SiFCH3 on the Si-terminated (111) surface of C54-phase TiSi2
functional: RPBE//rev-vdW-DF2
remark: the same calculation in rev-vdW-DF2 missed its lab check
formation energy (against CH4(g), SiH4(g), HF(g) and H2(g)): -0.67 eV

adsorbed NH2NH on Rh(111) with preadsorbed CH2CHCH2 at 3.0 per nm², A = 1.01 nm²
functional: optB88-vdW//rev-vdW-DF2
remark: the same calculation in rev-vdW-DF2 missed its lab check on clean surfaces
formation energy (against NH3(g) and H2(g)): 0.94 eV
change in adsorption energy from the clean surface (positive if weaker): 0.47 eV

SiF on the (110) surface of molybdenum
functional: optB88-vdW//rev-vdW-DF2
remark: the same calculation in rev-vdW-DF2 missed its lab check
formation energy (against HF(g), SiH4(g) and H2(g)): -2.61 eV

an interstitial O2 molecule in amorphous InGaZnO4 of low density (4.75 g/cm³), at a site beside a void where it rests at charge 0 as a triplet O2 molecule, with O bonded to no metal, and O bonded to no metal, Fermi level at the conduction band minimum, against O2 gas
functional: DFT (r2SCAN)
remark: a learned potential made the glass; not checked against measurements, and a related check on crystals missed; without dispersion; one site in one model; in a larger cell the conduction band may take its electrons
formation energy (charge -1): -0.58 eV

self-trapped holes (a peroxide at charge +2) in amorphous Ga-Zn oxide (Ga:Zn = 5:1), on atoms within a few Å of an O site at the top of the valence band, originally bonded to Ga at 1.83 Å, Ga at 1.84 Å, Zn at 2.01 Å, Fermi level at the conduction band minimum, against the perfect film
functional: DD-PBE0
remark: a learned potential made the glass; not checked against measurements, and a related check on crystals missed; one site in one model
formation energy (charge +2): 6.48 eV

CH3CHC(O)CHCCHCHC on the (0001) surface of ruthenium
functional: r2SCAN+rVV10//rev-vdW-DF2
remark: the same calculation in rev-vdW-DF2 missed its lab check
formation energy (against CH4(g), H2O(g) and H2(g)): 6.94 eV

Ir(cyclo[CCH2CH2CHCHCH2CH2CH])(MeCp) adsorbed on Ir(111) precovered with 5.0 O per nm², A = 1.61 nm²
functional: rev-vdW-DF2
remark: this method missed its lab check on clean surfaces
formation energy (against Ir(s), CH4(g) and H2(g)): 12.02 eV
change in adsorption energy from the clean surface (positive if weaker): 0.66 eV

substitutional Cl at the O site in a-InGaZnO with In:Ga:Zn = 5:1:6, O site with Ga–O = 1.87 Å and Zn–O = 2.02, 2.10, 2.14 Å before defect formation, E_F = E_CBM, chemical potentials from ½Cl2 and ½O2
functional: DFT (r2SCAN)
remark: a learned potential made the glass; not checked against measurements; one site in one model; may include the glass's own relaxation
formation energy (charge +1): 0.77 eV

CH2CNCH on the Al/Ir-terminated (110) surface of IrAl
functional: optB88-vdW//rev-vdW-DF2
remark: the same calculation in rev-vdW-DF2 missed its lab check
formation energy (against CH4(g), NH3(g) and H2(g)): 4.19 eV

CH2NCH adsorbed on Si-terminated IrSi(011) (axes b < a < c)
functional: r2SCAN+rVV10//rev-vdW-DF2
remark: the same calculation in rev-vdW-DF2 missed its lab check
formation energy (against CH4(g), NH3(g) and H2(g)): 2.78 eV

SiHOC(CH3)(CHC(CH3)(O)) adsorbed on Ni/Si-terminated NiSi(111)
functional: optB88-vdW//rev-vdW-DF2
remark: the same calculation in rev-vdW-DF2 missed its lab check
formation energy (against CH4(g), H2O(g), SiH4(g) and H2(g)): 2.54 eV

CH2NH2 adsorbed on Co/Si-terminated CoSi(100)
functional: RPBE//rev-vdW-DF2
remark: the same calculation in rev-vdW-DF2 missed its lab check
formation energy (against CH4(g), NH3(g) and H2(g)): 1.00 eV

SiBr2Cl/NbSi2(10-12) (Si-terminated)
functional: RPBE//rev-vdW-DF2
remark: the same calculation in rev-vdW-DF2 missed its lab check; some starts fell apart, so it may be short-lived
formation energy (against HCl(g), SiH4(g), HBr(g) and H2(g)): -2.19 eV

F on O's site in amorphous In-Ga-Zn oxide (In:Ga:Zn = 2:1:1), at an O site originally bonded to Ga at 1.79 Å, Zn at 1.93 Å, In at 2.08 Å, Fermi level at the conduction band minimum, against ½F2 and ½O2
functional: hybrid DFT (HSE06)
remark: a learned potential made the glass; not checked against measurements; one site in one model
formation energy (charge +1): -1.02 eV
formation energy (charge -1): 1.57 eV

Ti(N(CH3)2)Cp adsorbed on Al-terminated Al3Ti(110)
functional: optB88-vdW//rev-vdW-DF2
remark: the same calculation in rev-vdW-DF2 missed its lab check
formation energy (against Ti(s), CH4(g), NH3(g) and H2(g)): 4.62 eV

substitutional Cl at the O site in a-InGaZnO with In:Ga:Zn = 1:2:1, at an O site originally bonded to Ga at 1.84 Å, Zn at 1.88 Å, Ga at 1.88 Å, Fermi level at the conduction band minimum, against ½Cl2 and ½O2
functional: hybrid DFT (HSE06)
remark: a learned potential made the glass; not checked against measurements; one site in one model; may include the glass's own relaxation; the ion has left its site, so it's more like an interstitial near a neutral vacancy; includes a lasting rearrangement of the glass
formation energy (charge -1): 4.02 eV